| Compound | Space group | Case | experimental value | Method | Remark | Result |
|---|---|---|---|---|---|---|
| AlCu intermetallic | P4/mmm, tetragonal | (110) plane strained biaxially by +1% | - | PET-OMAD-S (machine-learned potential) | doubtful: it relaxed to a cell whose proportions differ from the given one's by over 8% | elastic strain energy 1.769 meV/atom; mean in-plane normal stress in the tension-positive convention 2.222 GPa |
| GeTeO₄ | Cmmm, orthorhombic | - | - | GGA-PBEsol | - | calculated minimum direct energy gap 1.666 eV |
| Mg₅S₃Se₂ | R3m, rhombohedral | - | - | GGA-PBE | - | heat of formation -1.34 eV atom⁻¹ |
| lanthanum bismuth iron oxide LaBi₂FeO₆ | R3, rhombohedral | under an applied pressure of 20 GPa | - | LAK | - | magnetization M 0.50 Bohr magnetons per atom |
| Zn₂SSe | R3m, rhombohedral | +1.6% uniaxial deformation along [0001] | - | GGA-PBE | - | elastic strain energy 1.585 meV/atom; σ_uniaxial (tensile > 0) 1.396 GPa |
| TaWCN | P3m1, trigonal | - | - | GGA-PBE | doubtful: it includes the strain energy of another functional's geometry | heat of formation -0.38 eV atom⁻¹ |
| indium sulfide InS | P6̄m2, hexagonal | using the InSe cell parameters | unstrained InS (orthorhombic, Pnnm): band gap = 1.9 eV | GW (G0W0 from PBE) | - | calculated VBM–CBM gap 0.97 eV |
| Cd₂Zn₃S₃Se₂ | R3m, rhombohedral | under uniaxial strain of +3% in the [0001] direction, other dimensions fixed | - | r²SCAN | - | calculated minimum direct energy gap 1.542 eV |
| NaCsClI | P4/mmm | - | - | PET-OMAD-S (machine-learned potential) | - | V/N 42.5 Å³/atom |
| LuNi5 | P6/mmm | +2% uniaxial strain along [1-100], other dimensions held | - | GGA-PBEsol | - | calculated VBM–CBM gap 0.00 eV |
| hafnium zirconium carbide HfZrC₂ | R3̄m, rhombohedral | (0001) plane strained biaxially by +2% | - | GGA-PBE | - | density of states within about 0.2 eV of the Fermi energy 0.146 states/eV per atom; elastic strain energy 15.44 meV/atom; mean in-plane normal stress in the tension-positive convention 9.327 GPa |
| hafnium selenide HfSe₂ | - | 2D sheet | - | WC | - | calculated VBM–CBM gap 0.42 eV |